First-principles data

AlSb (F-43m) with Mg on 6.25% of the Al sites (1.1×10²¹ cm⁻³), periodic array of neutral dopants, at the undoped r2SCAN+rVV10 lattice, no spin-orbit coupling / HSE06 on r²SCAN geometries (remark: not checked against measurements) / number of delocalised holes introduced per dopant: 1 / calculated host Eg without dopants: 1.738 eV